monoclinic AgSc7B24O48 (space group #5)
functional: PBE0
mass density: 2.59 g cm⁻³
energy relative to the most stable decomposition products: 49 meV per atom

tetragonal Ti5Co2Zn4 (space group #139)
functional: r2SCAN meta-GGA
mass density: 6.41 g cm⁻³
energy relative to the most stable decomposition products: 45 meV per atom
E_coh per atom: 3.80 eV/atom
N(E_F): 0.43 per eV per atom

orthorhombic Sc2Pt4Al3 (space group #64)
functional: r2SCAN meta-GGA
mass density: 10.62 g cm⁻³
energy relative to the most stable decomposition products: 31 meV per atom
E_coh per atom: 5.82 eV/atom
N(E_F): 0.41 per eV per atom

rhombohedral Cs3Hg6Bi (space group #160)
functional: r²SCAN+rVV10
mass density: 8.09 g cm⁻³
energy relative to the most stable decomposition products: 25 meV per atom
E_coh per atom: 1.23 eV/atom

Fe2AlO4 spinel (space group #227)
functional: r2SCAN meta-GGA
mass density: 4.77 g cm⁻³
energy relative to the most stable decomposition products: 65 meV per atom
E_coh per atom: 5.61 eV/atom
N(E_F): 0.47 per eV per atom

stannite CuZn2InSe4
functional: r2SCAN meta-GGA
mass density: 5.49 g cm⁻³
energy relative to the most stable decomposition products: 5 meV per atom
E_coh per atom: 3.12 eV/atom

hexagonal Zr2SbN2 (space group #194)
functional: r2SCAN meta-GGA
mass density: 6.53 g cm⁻³
energy relative to the most stable decomposition products: 102 meV per atom
E_coh per atom: 6.15 eV/atom
N(E_F): 0.28 per eV per atom

tetragonal Zr4CN (space group #109)
functional: r2SCAN meta-GGA
mass density: 6.50 g cm⁻³
energy relative to the most stable decomposition products: 33 meV per atom
E_coh per atom: 6.90 eV/atom
N(E_F): 0.62 per eV per atom

NbMo (space group Pm-3m)
functional: r2SCAN meta-GGA
mass density: 9.40 g cm⁻³
energy relative to the most stable decomposition products: -2 meV per atom
E_coh per atom: 6.14 eV/atom
N(E_F): 0.55 per eV per atom

orthorhombic Ca3CuAg2 (space group #62)
functional: r²SCAN+rVV10
mass density: 4.31 g cm⁻³
energy relative to the most stable decomposition products: 22 meV per atom
E_coh per atom: 3.05 eV/atom
N(E_F): 0.38 per eV per atom

tetragonal Zn3BeSe4 (space group #121)
functional: r2SCAN meta-GGA
mass density: 5.10 g cm⁻³
energy relative to the most stable decomposition products: 10 meV per atom
E_coh per atom: 3.15 eV/atom

monoclinic Ag3SeF2 (space group #14)
functional: r²SCAN+rVV10
mass density: 7.48 g cm⁻³
energy relative to the most stable decomposition products: 51 meV per atom
E_coh per atom: 3.13 eV/atom

triclinic KAg2BiS3 (space group #2)
functional: r²SCAN+rVV10
mass density: 5.39 g cm⁻³
energy relative to the most stable decomposition products: 58 meV per atom
E_coh per atom: 3.24 eV/atom

hexagonal LaNi2Zn3 (space group #191)
functional: r2SCAN meta-GGA
mass density: 7.76 g cm⁻³
energy relative to the most stable decomposition products: 14 meV per atom
E_coh per atom: 3.30 eV/atom
N(E_F): 0.67 per eV per atom

tetragonal HfVGa (space group #139)
functional: r²SCAN+rVV10
mass density: 9.90 g cm⁻³
energy relative to the most stable decomposition products: 18 meV per atom
E_coh per atom: 5.32 eV/atom
N(E_F): 0.72 per eV per atom

BiNiO(AsO4) (space group P-1)
functional: r²SCAN+U
mass density: 6.71 g cm⁻³
energy relative to the most stable decomposition products: -12 meV per atom

Heusler Co2MnGe
functional: r2SCAN meta-GGA
mass density: 8.87 g cm⁻³
energy relative to the most stable decomposition products: -44 meV per atom
E_coh per atom: 4.41 eV/atom
N(E_F): 0.31 per eV per atom

orthorhombic LiGeSbSe3 (space group #31)
functional: r²SCAN+rVV10
mass density: 5.31 g cm⁻³
energy relative to the most stable decomposition products: 39 meV per atom
E_coh per atom: 3.29 eV/atom

Ca24Co5GaO36 (space group P-3)
functional: r²SCAN+U
mass density: 3.95 g cm⁻³
energy relative to the most stable decomposition products: 38 meV per atom
N(E_F): 0.24 per eV per atom

hexagonal YMgGa (space group #189)
functional: r2SCAN meta-GGA
mass density: 4.51 g cm⁻³
energy relative to the most stable decomposition products: -52 meV per atom
E_coh per atom: 3.48 eV/atom
N(E_F): 0.11 per eV per atom

orthorhombic Ca7Mg24ZnO32 (space group #69)
functional: r²SCAN0
mass density: 3.69 g cm⁻³
energy relative to the most stable decomposition products: 97 meV per atom

orthorhombic Ag2SiO3 (space group #19)
functional: r2SCAN meta-GGA
mass density: 6.01 g cm⁻³
energy relative to the most stable decomposition products: 13 meV per atom
E_coh per atom: 4.73 eV/atom
expt.: density 6070 kg/m³ (orthorhombic)

tetragonal TiPd5Si (space group #123)
functional: DFT (PBEsol)
mass density: 9.83 g cm⁻³
energy relative to the most stable decomposition products: -6 meV per atom
N(E_F): 0.32 per eV per atom

orthorhombic Pt3Sn2 (space group #62)
functional: r2SCAN meta-GGA
mass density: 14.57 g cm⁻³
energy relative to the most stable decomposition products: 83 meV per atom
E_coh per atom: 5.12 eV/atom
N(E_F): 0.28 per eV per atom